crystal  method  remark  result
La(111)–LiF(001) interface  r²SCAN+rVV10 with HSE06 band edges  -  Schottky barrier Φ_n 4.48 eV
cubic Mo₃Ge(110)/trigonal SiO₂(011̄1) junction  r²SCAN+rVV10  -  shortest interatomic distance across the interface 2.08 Å
NiAl(110)–Ta₂O₅(110) interface  r²SCAN+rVV10  this method failed its lab check  work of separation W_sep 0.98 J m-2; work of adhesion (capped at twice the metal surface energy) 0.98 J m-2; wetting angle θ 121 °
orthorhombic CaTi₂O₄(001) contact on cubic GaN(100)  r²SCAN+rVV10 with HSE06 band edges  this method failed a lab check: a barrier's change between two metals on one substrate  Schottky barrier Φ_n 0.63 eV; Schottky barrier Φ_p 2.37 eV
monolayer HfSe2 on Nb(100)  r²SCAN+rVV10  -  work of adhesion W_adh for rigid separation 2.317 J m-2; out-of-plane spacing between the 2D layer and the electrode 1.721 Å; WF of the contact 3.668 eV; change in vacuum level upon adsorption of the 2D material 1.233 eV
C2/c Al2Ge2O7(11-1) on Pnma YCuS2(100)  r²SCAN+rVV10 with HSE06 band edges  -  hole barrier from Al₂Ge₂O₇ into YCuS₂ -2.98 eV; electron barrier from YCuS₂ into Al₂Ge₂O₇ 0.02 eV
Nb3Au2 on SiGe(110)  r²SCAN with HSE06 band edges  this method failed its lab check  Schottky barrier Φ_n 0.63 eV; Schottky barrier Φ_p 0.41 eV
cubic MgAl₂O₄(110) with an orthorhombic SrHfO₃(001) overlayer  r²SCAN+rVV10 with HSE06 band edges  -  hole barrier from SrHfO₃ into MgAl₂O₄ 0.14 eV; electron barrier from MgAl₂O₄ into SrHfO₃ -1.39 eV
trigonal Ag₂BaS₂(0001) with an orthorhombic GeSe(100) overlayer  r²SCAN+rVV10 with HSE06 band edges  -  hole barrier from GeSe into Ag₂BaS₂ 0.45 eV; electron barrier from Ag₂BaS₂ into GeSe -0.20 eV
Lu₂O₃ in contact with InSb  r²SCAN with hybrid band edges  a learned potential made the glass; this method failed its lab check  conduction band offset (Lu₂O₃ minus InSb) 2.969 eV; valence band offset (barrier for holes from InSb into Lu₂O₃) 2.509 eV
cubic CuBr(110) with a tetragonal ZnSnAs₂(110) overlayer  r²SCAN+rVV10  not checked against measurements  hole barrier from ZnSnAs₂ into CuBr -0.12 eV; electron barrier from CuBr into ZnSnAs₂ -0.71 eV
Ce(001)–TiN(110) interface  r²SCAN+rVV10  -  work of separation W_sep 3.40 J m-2; work of adhesion (capped at twice the metal surface energy) 2.92 J m-2; wetting angle θ 0 °; vertical distance across the interface 2.11 Å
Ir(001)–SnO2-terminated BaSnO₃(001) interface  r²SCAN+rVV10  this method failed a lab check: a work of adhesion's change between two substrates  work of separation W_sep 2.33 J m-2; work of adhesion (capped at twice the metal surface energy) 2.33 J m-2; wetting angle θ 110 °
cubic LaNi₂(100)/monoclinic SrSiO₃(111̄) junction  r²SCAN+rVV10  this method failed a lab check: work of separation  work of separation W_sep 0.89 J m-2
antiperovskite Ti₃AlC(110)/trigonal SrMg₂N₂(101̄1) junction  r²SCAN+rVV10  -  shortest interatomic distance across the interface 1.90 Å; potential step due to the interface dipole 1.33 eV
ZnO(0001) with a NiP overlayer  r²SCAN with HSE06 band edges  this method failed its lab check  Schottky barrier Φ_n -0.29 eV; Schottky barrier Φ_p 2.79 eV